First-principles data

Within r²SCAN, a dilute N solute in Ti2V2C3 (space group C2/m) is found to have a ΔH_sol(N on C site) of -3.08 eV, a solution energy of N on the C site at saturation of 0.20 eV and a volume change per N atom substituting for C of -1.5 Å³.